DFT results

Crystal; Space group; Case; Method; Remark; Result; expt.
tetragonal Zr2Co; I4/mcm; -; r2SCAN; -; computed Eg 0.0 eV; band gap = 0 eV (a metal, no gap)
orthorhombic K5Pd2As2; Cmcm; wavelength: 633, thickness: 10; r²SCAN+rVV10; -; "smallest principal plasma frequency ħω_p 0.32 eV; middle principal plasma frequency normalised by the highest 0.31; R at 633 nm 23 %; −ε′/ε″ (633 nm) 0.00; L* 55; CIELAB a* 2"; -
orthorhombic RbInSiO4; Pna2_1; -; r²SCAN+rVV10; -; net magnetic moment μ 0.0 μ_B/atom; -
rhombohedral CaLaH5; R3m; -; r2SCAN; -; E_form -0.7 eV per atom; -
Sr3SnS4; Cmc21; -; r2SCAN; -; volume 27 Å³ per atom; -
rhombohedral Tb2Rh3In; R-3m; -; r2SCAN; 4f moments left out; net magnetic moment μ 0.0 μ_B/atom; -
monoclinic H5O2F; P2_1; -; a switching path (energies and Berry phases in r²SCAN+rVV10); -; ideal switching field 58.6 MV/cm; -
Li2Ba3CuAs3; P3m1; -; r2SCAN; -; volume 26 Å³ per atom; -
cubic CsHgBO3; P2_13; -; a calculation of effective masses (r²SCAN on HSE06's structure, without spin-orbit coupling); -; splitting between the spin-up and spin-down valence band maxima 0.00 eV; -
zircon-type TaBO4; -; -; HSE06; -; E_form -2.8 eV per atom; -
monoclinic Na5Ca2Al(PO4)4; Cc; -; r2SCAN; -; "clamped-ion dielectric permittivity ε(∞) 2.44; min ω_opt(Γ) 43 cm^-1; top of the phonon spectrum at Γ with the LO–TO correction applied 1181 cm^-1; mean polar phonon frequency 109 cm^-1"; -
tetragonal ordered Cs0.4K1.6UO4; I4/mmm; -; r²SCAN+rVV10; -; E_form -2.9 eV per atom; -